Simulation summary

According to RPBE on rescaled r2SCAN geometries, C at a vacancy trap on the Ir sublattice of iridium monosilicide (Pnma, no. 62) (carbon with 3 Si and 1 Ir in its coordination shell) (remark: not checked against measurements) has an interstitial C–vacancy binding energy without zero-point correction (positive = attractive) of 0.46 eV and a C–vacancy binding energy (relative to interstitial C, positive for attraction, with r2SCAN ZPE correction) of 0.45 eV.
At the PBEsol on HSE06 geometries level, Cl on C's site in 4H-SiC (P63mc) (4H polytype, charge 0, spin 1/2, on the hexagonal site of C, about Cs symmetry, nucleus: Cl with 3 Si at 2.20 to 2.51 Å, part of the defect, 2.51 Å from the atom with the most spin) shows a ³⁵Cl nuclear quadrupole coupling constant e²qQ/h of 18.5 MHz and an atomic spin population (Voronoi partitioning) of 0.016 electrons.
According to scalar-relativistic ωB97M-V, an isolated Ti⁰–Au⁰ atom pair (zero of energy at infinitely separated atoms, lowest electronic state obtained) (remark: not checked against measurements) has a pair interaction energy at an interatomic distance of 2.2 Å of -1.490 eV.
At the HSE06 on r2SCAN+rVV10 geometries level, tetragonal (P42/nmc) Hf0.5Zr0.5O2 co-doped with 6.25 at.% Al and 6.25 at.% Ta (cation basis) (no applied stress, one SQS realization with cell contents Hf14Zr14Al2Ta2O64) (remark: not checked against measurements; the tetragonal cell is distorted, and is tetragonal only on average) shows an offset of the highest occupied level from that of the polar Pca2_1 phase, aligned at the anions of -0.16 eV and a conduction band edge relative to that of the polar Pca21 phase, with levels aligned at the anions of -0.09 eV.